{"compound": "TlLu₃Sc₄O₁₂", "space_group": "Pm", "method": "an optimally tuned hybrid with spin-orbit coupling", "calculated band gap [eV]": 4.30}